Simulation summary

PdPt₃Sc₄Zn₂ (Cm) | PBEsol | longitudinal wave speed cL in a polycrystal: 4.521 km s⁻¹ | transverse elastic wave velocity in the polycrystal: 2.175 km s⁻¹ | Debye temperature ΘD from the average sound velocity: 279.7 K
CdSSeTe₂Zn₃ (Cm) | PBEsol | longitudinal wave speed cL in a polycrystal: 3.974 km s⁻¹ | transverse elastic wave velocity in the polycrystal: 2.049 km s⁻¹ | Debye temperature ΘD from the average sound velocity: 231.9 K
Pd₁₀TaV (C2/m) | PBEsol | longitudinal wave speed cL in a polycrystal: 5.144 km s⁻¹ | transverse elastic wave velocity in the polycrystal: 2.627 km s⁻¹ | Debye temperature ΘD from the average sound velocity: 358.8 K
Mo₂NbTaW₈ (Cm) | PBEsol (remark: doubtful: it relaxed to a cell whose proportions differ from the given one's by over 8%) | longitudinal wave speed cL in a polycrystal: 5.303 km s⁻¹ | transverse elastic wave velocity in the polycrystal: 2.835 km s⁻¹ | Debye temperature ΘD from the average sound velocity: 375.1 K
Na₂P₂PdPtS₈ (Fmmm) | PBEsol | longitudinal wave speed cL in a polycrystal: 3.421 km s⁻¹ | transverse elastic wave velocity in the polycrystal: 1.939 km s⁻¹ | Debye temperature ΘD from the average sound velocity: 225.3 K
Mo₃NbPtTa₃ (Pmmm) | PBEsol | longitudinal wave speed cL in a polycrystal: 5.131 km s⁻¹ | transverse elastic wave velocity in the polycrystal: 2.584 km s⁻¹ | Debye temperature ΘD from the average sound velocity: 340.1 K
BaO₈SrW₂ (I4̄) | PBEsol | longitudinal wave speed cL in a polycrystal: 4.018 km s⁻¹ | transverse elastic wave velocity in the polycrystal: 2.099 km s⁻¹ | Debye temperature ΘD from the average sound velocity: 280.8 K
Cu₂InPd₄Sn (Cmmm) | HSE06 | longitudinal wave speed cL in a polycrystal: 4.497 km s⁻¹ | transverse elastic wave velocity in the polycrystal: 2.177 km s⁻¹ | Debye temperature ΘD from the average sound velocity: 293.0 K
C₄MoNb₇ (P3m1) | PBEsol | longitudinal wave speed cL in a polycrystal: 6.845 km s⁻¹ | transverse elastic wave velocity in the polycrystal: 3.603 km s⁻¹ | Debye temperature ΘD from the average sound velocity: 502.4 K
Ca2CoO3 (Immm) | PBEsol | longitudinal wave speed cL in a polycrystal: 7.334 km s⁻¹ | transverse elastic wave velocity in the polycrystal: 4.233 km s⁻¹ | Debye temperature ΘD from the average sound velocity: 614.2 K
Nb3W (Fm-3m) | PET-MAD-S 1.6 (machine-learned potential) | longitudinal wave speed cL in a polycrystal: 4.034 km s⁻¹ | transverse elastic wave velocity in the polycrystal: 1.623 km s⁻¹ | Debye temperature ΘD from the average sound velocity: 210.6 K
Cd₆S₄SeTe (Cm) | PBEsol | longitudinal wave speed cL in a polycrystal: 3.834 km s⁻¹ | transverse elastic wave velocity in the polycrystal: 1.755 km s⁻¹ | Debye temperature ΘD from the average sound velocity: 197.2 K
Mg₂NOSc₆ (Fm3̄m) | HSE06 | longitudinal wave speed cL in a polycrystal: 7.751 km s⁻¹ | transverse elastic wave velocity in the polycrystal: 4.797 km s⁻¹ | Debye temperature ΘD from the average sound velocity: 599.5 K
AuMgPtSc (F4̄3m) | PET-OMAD-S (machine-learned potential) | longitudinal wave speed cL in a polycrystal: 3.840 km s⁻¹ | transverse elastic wave velocity in the polycrystal: 1.809 km s⁻¹ | Debye temperature ΘD from the average sound velocity: 235.1 K
AgCuMgZr (F4̄3m) | SevenNet-0 (machine-learned potential) | longitudinal wave speed cL in a polycrystal: 4.275 km s⁻¹ | transverse elastic wave velocity in the polycrystal: 1.909 km s⁻¹ | Debye temperature ΘD from the average sound velocity: 245.0 K
WNi4Cu (F-43m) | MACE-MPA-0 (machine-learned potential) | longitudinal wave speed cL in a polycrystal: 5.966 km s⁻¹ | transverse elastic wave velocity in the polycrystal: 3.094 km s⁻¹ | Debye temperature ΘD from the average sound velocity: 453.8 K
Cd₂MgPd₃Zn₂ (Immm) | PBEsol | longitudinal wave speed cL in a polycrystal: 4.348 km s⁻¹ | transverse elastic wave velocity in the polycrystal: 2.141 km s⁻¹ | Debye temperature ΘD from the average sound velocity: 286.1 K
Rb₂S₂ScSe₂Y (P2/m) | vdW-DF2 | longitudinal wave speed cL in a polycrystal: 4.438 km s⁻¹ | transverse elastic wave velocity in the polycrystal: 2.596 km s⁻¹ | Debye temperature ΘD from the average sound velocity: 278.2 K
Hf2Ir6C (Fm-3m) | MACE-MPA-0 (machine-learned potential) | longitudinal wave speed cL in a polycrystal: 4.702 km s⁻¹ | transverse elastic wave velocity in the polycrystal: 2.533 km s⁻¹ | Debye temperature ΘD from the average sound velocity: 345.9 K
MoPdTi₂ (Fm3̄m) | PET-OMAD-S (machine-learned potential) | longitudinal wave speed cL in a polycrystal: 5.709 km s⁻¹ | transverse elastic wave velocity in the polycrystal: 2.944 km s⁻¹ | Debye temperature ΘD from the average sound velocity: 397.6 K
BeMg₃Se₄ (P4̄3m) | PBEsol | longitudinal wave speed cL in a polycrystal: 4.805 km s⁻¹ | transverse elastic wave velocity in the polycrystal: 2.390 km s⁻¹ | Debye temperature ΘD from the average sound velocity: 278.5 K
In2AlGaSe6 (P1) | PBEsol | longitudinal wave speed cL in a polycrystal: 3.165 km s⁻¹ | transverse elastic wave velocity in the polycrystal: 1.793 km s⁻¹ | Debye temperature ΘD from the average sound velocity: 199.1 K
Al₂NbRu₃ (Cmmm) | PBEsol | longitudinal wave speed cL in a polycrystal: 6.601 km s⁻¹ | transverse elastic wave velocity in the polycrystal: 3.586 km s⁻¹ | Debye temperature ΘD from the average sound velocity: 494.4 K
As₂In₅P₃ (Imm2) | r²SCAN | longitudinal wave speed cL in a polycrystal: 4.599 km s⁻¹ | transverse elastic wave velocity in the polycrystal: 2.529 km s⁻¹ | Debye temperature ΘD from the average sound velocity: 280.4 K
Al₄AsSb₃ (Amm2) | PBEsol | longitudinal wave speed cL in a polycrystal: 4.881 km s⁻¹ | transverse elastic wave velocity in the polycrystal: 2.731 km s⁻¹ | Debye temperature ΘD from the average sound velocity: 299.2 K
half-Heusler HfCoBi (F-43m) | PET-OMat-S (machine-learned potential) | longitudinal wave speed cL in a polycrystal: 4.117 km s⁻¹ | transverse elastic wave velocity in the polycrystal: 2.350 km s⁻¹ | Debye temperature ΘD from the average sound velocity: 287.2 K
SrSiAsP (I212121) | HISS | longitudinal wave speed cL in a polycrystal: 4.846 km s⁻¹ | transverse elastic wave velocity in the polycrystal: 2.519 km s⁻¹ | Debye temperature ΘD from the average sound velocity: 290.8 K
AlLu₃ (Pm3̄m) | PET-OMAD-S (machine-learned potential) | longitudinal wave speed cL in a polycrystal: 3.621 km s⁻¹ | transverse elastic wave velocity in the polycrystal: 2.109 km s⁻¹ | Debye temperature ΘD from the average sound velocity: 241.6 K
AlGaSSeTe (P1) | PBEsol | longitudinal wave speed cL in a polycrystal: 3.540 km s⁻¹ | transverse elastic wave velocity in the polycrystal: 2.098 km s⁻¹ | Debye temperature ΘD from the average sound velocity: 233.9 K
In3BN4 (P-43m) | GFN1-xTB (tight binding) | longitudinal wave speed cL in a polycrystal: 5.195 km s⁻¹ | transverse elastic wave velocity in the polycrystal: 2.646 km s⁻¹ | Debye temperature ΘD from the average sound velocity: 366.1 K
BiNSr₃ (Pm3̄m) | PBEsol | longitudinal wave speed cL in a polycrystal: 4.171 km s⁻¹ | transverse elastic wave velocity in the polycrystal: 2.621 km s⁻¹ | Debye temperature ΘD from the average sound velocity: 283.6 K
HfIr₂Mg (Fm3̄m) | PET-OMAD-S (machine-learned potential) | longitudinal wave speed cL in a polycrystal: 4.458 km s⁻¹ | transverse elastic wave velocity in the polycrystal: 2.358 km s⁻¹ | Debye temperature ΘD from the average sound velocity: 313.0 K